Calculated properties

bare Cu(100), ordered monolayer of the thiol C11H25NS (R-SH → RS* + ½ H2, R = 11-aminoundecyl), 4.51 molecules per nm², 2 per cell
functional: optB88-vdW on rev-vdW-DF2 geometries
remark: not checked against measurements; without the metal adatoms that real thiolates bind
average reaction energy per adsorbate (uncoated surface and gas as reference, negative = favourable): -2.72 eV

hydroxylated monoclinic HfO2(-111) with terminal and bridging OH densities of 2.3 and 2.3 nm⁻² respectively, band of the antisymmetric Hf-O stretch of O bonded to three Hf and Mo (one mode per cell) at the reacting site after the step O-MoO2Cl* + H2O → O-MoO2(OH)* + HCl (earlier: MoO2Cl2 binds at O-H and loses Cl as HCl), 1.3 nm² cell
functional: rev-vdW-DF2
remark: the product may have lower forms
mean internuclear distance r of the bonds taking part in the stretch: 2.217 angstrom

quartz (silicon(IV) oxide) (P3221), Mg_Si–Ge_Si center, charge -1, spin 1/2, about C1 symmetry, nucleus: Si with 4 O at 1.61 to 1.63 Å, 3.76 Å from the atom with the most spin
functional: HSE
remark: HSE06, which gave the structure, may spread the hole too far; the isotropic part lacks core polarization
²⁹Si isotropic hyperfine coupling constant: 18.4 MHz
²⁹Si dipolar hyperfine coupling T (A∥ = a_iso + 2T): -1.52 MHz

cubic ruthenium monoaluminide (Pm-3m), Ga diffusion by exchange with a vacancy, on Al's site, paired with a vacancy of Al
functional: r²SCAN
remark: not checked against measurements; a structure wasn't relaxed in its final electronic state; an upper bound; activation energies built on it missed their lab check
migration energy for three-dimensional diffusion: 3.41 eV
E_saddle,max (solute hops) − E_min (solute–vacancy pair): 3.08 eV

short-circuited TiN(111)/Hf0.5Zr0.5O2(001)/TiN(111) capacitor with a polar Pca2_1 film and Ti-terminated electrodes, 8 cation planes thick, ordered alloy, rock-salt TiN strained to fit the film, single domain, polarization counted from cubic fluorite, with Ga in place of all the outermost cations and 1/2 O removed for each outermost cation at its top interface, polarized away from the top interface
functional: r2SCAN+rVV10
remark: the same calculation in HSE06 missed its lab check; an interface reacted; the film became distorted at an interface
EC − EF at the interface that the polarisation points away from: 2.15 eV
electron Schottky barrier height with polarization pointing toward the interface: 0.38 eV
hole SBH at the interface on the tail side of the polarization vector: 2.49 eV
hole injection barrier at the electrode to which the polarization points: 4.26 eV

interstitial H near the interface of SiO2 on relaxed Si0.25Ge0.75(001), 1.2 Å into the amorphous SiO2 from interface 2, bonded to 1 Ge at charge +1, bonded to 1 Si at charge -1
functional: HSE
remark: one site in one model; a metastable level; its rebonding leaves an atom further out short of a bond; its depth differs with its charge; this method missed its lab check; includes rebonding
position of the vertical 0 → -1 level above the top of the valence band of Si0.25Ge0.75: 0.70 eV
ionic relaxation energy in charge state -1 after a vertical transition from charge state 0: 0.61 eV
total mass-weighted displacement, 0/-1: 11.3 amu^½ Å

amorphous In-Ga-Zn oxide (In:Ga:Zn = 2:3:1), Ga atom (neighbours O at 1.80, 1.87, 1.87 and 1.91 Å; nearest metal Ga at 3.13 Å), defect-free, quenched sample 4
functional: HSE06 ΔSCF on r2SCAN geometries
remark: not checked against measurements; a learned potential made the glass
Ga 2p binding energy relative to the average for gallium in the defect-free film: 0.39 eV

rutile TiO2 (P42/mnm), Pt on Ti's site, charge -1, spin 1/2, about D2h symmetry, nucleus: O with 2 Ti at 1.91 to 1.95 Å and 1 Pt at 2.02 Å, 2.02 Å from the atom with the most spin, mean of 4 alike
functional: r2SCAN on HSE06 geometries
oxygen-17 quadrupole coupling constant (QCC): -6.01 MHz
Voronoi spin population of the atom: 0.005 electrons

Ti(NMe2)4 adsorbed on Si(111), with one Cl on each top Si atom, coverage 0.87 per nm², intact
functional: HSE06-D3//r2SCAN+rVV10
remark: not checked against measurements; the gap nearly closes, so it's sensitive to the cell and method
adsorption energy (negative if bound): -0.61 eV

C (Fd-3m), S on C's site next to interstitial H, charge +1, C3v symmetry, local vibrational mode: the 2nd highest of 2, a bend or wag of H across its bond to S, 2-fold degenerate
functional: r²SCAN
fraction of the mode's kinetic energy localized on the defect's H atom: 0.95

beta-trisilicon tetranitride, Pd_Si defect, charge 0, spin 1, about C1 symmetry, nucleus: Pd with 4 N at 1.88 to 2.05 Å, part of the defect and with the most spin
functional: PBEsol on HSE06 geometries
remark: transition-metal guests' couplings missed their lab check; the ground state is unsure; the orbital term is left out, and may be large
dipolar ¹⁰⁵Pd hyperfine coupling constant T (A∥ = A_iso + 2T): 13.0 MHz

hydroxylated hexagonal La2O3(0001), with 10.0 OH per nm², reaction O-H* + LaCp3 → O-La(C5H5)2* + CpH (first ligand exchange), 1.20 nm² cell
functional: r2SCAN+rVV10
remark: this method missed its lab check on barriers; a barrierless path may exist; a higher saddle may lie on the way
barrier height referenced to the adsorbed state: 0.69 eV
TS energy vs. separated reactants: -1.39 eV
energy barrier of the reverse surface reaction, from adsorbed products: 0.17 eV
Ea,overall incl. desorption (largest energy increase from any state to a later one): 1.19 eV

hafnon (hafnium(IV) silicate), Ti_Hf defect, charge -1, spin 1/2, about D2d symmetry, nucleus: Si with 4 O at 1.61 to 1.63 Å, 2.97 Å from the atom with the most spin, mean of 2 alike
functional: PBEsol on HSE06 geometries
remark: the isotropic part lacks core polarization
²⁹Si isotropic hyperfine coupling constant: -0.53 MHz
²⁹Si dipolar hyperfine coupling T (A∥ = a_iso + 2T): -0.53 MHz

Sc:HfO2 in the antipolar Pbca phase, 12.5 cation% Sc, with compensating V_O on 3.12% of O sites, clamped to the polar phase's (001) plane at -2% biaxial strain, in its own lowest orientation, one quasi-random Hf28Sc4O62 cell
functional: DFT-LDA
remark: not checked against measurements
relative energy with respect to the ferroelectric Pca2_1 film: -38.3 meV per formula unit

zinc-blende ZnS (F-43m), Te on S's site
functional: HSE
remark: a charge may not be stable
maximum stable charge state, q_max: 1 e
lowest stable charge state: 0.00 e

rhombohedral lanthanum aluminum oxide (R-3c, rhombohedral), Bi-for-Al substitution, overall spin moment 0 μB when the defect charge is +2, 1 μB when it is +1
functional: r2SCAN + one-dimensional multiphonon theory with HSE06 coupling
remark: one charge is never the lowest (negative U); such values missed their lab check badly, and real capture can be far faster
direct multiphonon hole capture cross-section at room temperature, charge state +1: 2.2e-19 cm²

amorphous In-Zn oxide (In:Zn = 1:5), Zn atom (bonded to 4 O; 3.46 Å from the defect) at an O vacancy (charge +2; the missing O was bonded to 4 Zn; nearest metals Zn at 2.1 Å, Zn at 2.4 Å, Zn at 2.5 Å, Zn at 3.1 Å and Zn at 3.2 Å)
functional: r²SCAN
remark: not checked against measurements; a learned potential made the glass; includes a lasting rearrangement of the glass; without the cell's charged background, about 0.2 eV higher per unit of positive charge; with the core hole its sign may differ
initial-state contribution to the Zn 1s binding energy shift from the average over Zn atoms in the defect-free film: 0.21 eV
initial-state Zn 1s core-level binding energy shift relative to the same atom in the defect-free structure: 0.29 eV

Si-site Ru at the (113) twin boundary in the C54 phase of TiSi2, most stable site, one solute atom per 0.72 nm², with a the shortest axis and c the longest
functional: r²SCAN
distance between the ruthenium solute and its closest silicon neighbor: 2.34 angstrom
distance between the ruthenium solute and its closest titanium neighbor: 2.59 angstrom
Bader charge of solute Ru: -1.52 e
Voronoi volume of the Ru solute: 12.6 Å³

a single W adatom on Pt(111) with a quarter monolayer of N
functional: r2SCAN+rVV10
remark: the adatom is metastable, as it's lower once it enters or rearranges the surface; the program warned about an electronic state; the added element's arrangement is assumed
minimum adatom–N distance in the ground-state adsorption geometry: 1.90 angstrom
height above the topmost atom of the clean surface at the most stable adsorption site: 0.73 angstrom
QTAIM (Bader) charge at the minimum-energy site: 1.99 e
absolute Hirshfeld spin moment of the adatom at its most stable site: 0.00 Bohr magnetons

amorphous oxide of In and Zn in the atomic ratio 1:2, Zn atom (bonded to 4 O; 3.61 Å from the defect) at interstitial H (charge -1; as H on metal; nearest metals Zn at 1.7 Å, Zn at 1.8 Å, In at 2.9 Å, Zn at 3.0 Å and Zn at 3.2 Å)
functional: r²SCAN
remark: not checked against measurements; a learned potential made the glass; usually not the lowest form at this charge; without the cell's charged background, about 0.2 eV higher per unit of positive charge; with the core hole its sign may differ
initial-state contribution to the Zn 1s binding energy shift from the average over Zn atoms in the defect-free film: -0.11 eV
initial-state Zn 1s core-level binding energy shift relative to the same atom in the defect-free structure: -0.03 eV

a free-standing (0001) film of 7 cation layers cut from wurtzite (P63mc) GaN, 2×2 cell, with 3 × (OH⁻ added on the positive face and H⁺ added on the negative face), doped with 1 Al for Ga per 35 Å² cell, dopants in the outermost cation layer at the polarization's positive face
functional: LDA on r2SCAN+rVV10 geometries
remark: the same calculation in r2SCAN+rVV10 missed its lab check
Al segregation energy ΔE_seg (mid-film reference, negative when energetically preferred): -0.573 eV per Al

MgO (Fm-3m), Ga on Mg's site next to Ti on Mg's site, charge 0, spin 1/2, about C2v symmetry, nucleus: O with 5 Mg at 2.10 to 2.14 Å and 1 Ti at 2.11 Å, 2.11 Å from the atom with the most spin, mean of 2 alike
functional: HSE
remark: this charge is never the stable one
oxygen-17 hyperfine interaction tensor eigenvalue closest to zero: 3.53 MHz
¹⁷O A-tensor eigenvalue of intermediate magnitude: 3.83 MHz
principal component of A(¹⁷O) with the largest absolute value: -9.34 MHz
core contribution to the ¹⁷O Fermi contact term: 2.08 MHz

TaC (Fm-3m), in shear on (111) along [11-2], other stresses relaxed
functional: RPBE
Cauchy shear stress at 1.4% shear strain: 3.44 GPa
Cauchy shear stress at 3.5% shear strain: 8.50 GPa
Cauchy shear stress at 7% shear strain: 16.2 GPa
Cauchy shear stress at 10.5% shear strain: 23.7 GPa

the reaction Ru(C6H6)(tmm)* → Ru(tmm)* + C6H6* on Ru(0001) precovered with 7.5 CO per nm², 1.59 nm² cell, tmm: trimethylenemethane
functional: r2SCAN+rVV10//rev-vdW-DF2
remark: the same calculation in rev-vdW-DF2 missed its lab check on clean surfaces' barriers; any barrier to entering the layer is left out; DFT didn't follow the whole path
transition-state energy relative to the gas-phase reactant: -1.09 eV